Computed values

[HSE06] alpha-Al2O3 (R-3c), C on Al's site, charge +3, spin 1, about C1 symmetry, nucleus: O with 3 Al at 1.79 to 1.86 Å, 2.67 Å from the atom with the most spin: spin-up minus spin-down p occupation in the atom's PAW sphere = 0.039 electrons
[HSE06] baddeleyite-type HfO₂, cobalt at the hafnium position, charge -2, spin 3/2, about C1 symmetry, nucleus: O with 2 Hf at 1.98 to 2.05 Å and 1 Co at 2.09 Å, 2.09 Å from the atom with the most spin: spin-up minus spin-down p occupation in the atom's PAW sphere = 0.023 electrons
[HSE06] alpha-quartz SiO₂ (P3₂21, trigonal), oxygen vacancy, charge +1, spin 1/2, about C1 symmetry, nucleus: O with 2 Si at 1.61 to 1.62 Å, 1.62 Å from the atom with the most spin, the 2nd highest in isotropic coupling's size of 3 such (remark: this charge is never the stable one): spin-up minus spin-down p occupation in the atom's PAW sphere = 0.031 electrons
[HSE06] sinoite (Si₂N₂O), aluminum at the silicon position, charge 0, spin 1/2, about C1 symmetry, nucleus: N with 2 Si at 1.68 to 1.70 Å and 1 Al at 1.81 Å, 2.89 Å from the atom with the most spin: spin-up minus spin-down p occupation in the atom's PAW sphere = 0.039 electrons
[HSE06] β-Si₃N₄ (P6₃/m, hexagonal), defect pair of a nitrogen vacancy and aluminum at the silicon position, charge -1, spin 1/2, on the N site with 3 Si at a mean 1.73 Å, about Cs symmetry, nucleus: N with 3 Si at 1.72 to 1.75 Å, 4.55 Å from the atom with the most spin: spin-up minus spin-down p occupation in the atom's PAW sphere = 0.052 electrons
[HSE06] β-Ga2O3 (C2/m), Ge on Ga's site next to a vacancy of Ga, charge 0, spin 1, on the Ga site with 4 O at a mean 1.84 Å and the Ga site with 4 O at a mean 1.84 Å, about C2h symmetry, nucleus: O with 2 Ga at 1.98 Å, with the most spin, mean of 2 alike: spin-up minus spin-down p occupation in the atom's PAW sphere = 0.735 electrons
[HSE06] bixbyite In₂O₃, defect pair of the oxygen self-interstitial and silicon at the indium position, charge 0, spin 1/2, on the In site with 6 O at a mean 2.19 Å, about C1 symmetry, nucleus: O with 4 In at 2.14 to 2.28 Å, 2.6 Å from the atom with the most spin (remark: this charge is never the stable one): spin-up minus spin-down p occupation in the atom's PAW sphere = 0.024 electrons
[HSE06] wurtzite ZnO (P63mc), P on O's site, charge 0, spin 1/2, about C1 symmetry, nucleus: O with 4 Zn at 1.96 to 1.99 Å, 3.29 Å from the atom with the most spin: spin-up minus spin-down p occupation in the atom's PAW sphere = 0.026 electrons